Simulation summary

At the r2SCAN level, tetragonal SrLi₄N₂ (space group I4₁/amd) shows a volume of 14 Å³ per atom.
According to r2SCAN+rVV10, trigonal Be₄Eu₃Si₂As₂ (space group P3̄m1) has a bulk modulus of 70 GPa.
At the PBE level, KCuTe (space group P63/mmc) shows a density of 4.30 g/cm³ and a cohesive energy of 2.87 eV/atom.
According to r2SCAN+rVV10 with independent particles and HSE06's gap, at 589 nm, RbKO (space group Pnma) (gap: HSE06, wavelength: 589, thickness: 500) has a refractive index at 589 nm, if that lies below the direct gap of 1.82 and a birefringence at 589 nm, if that lies below the direct gap of 0.032.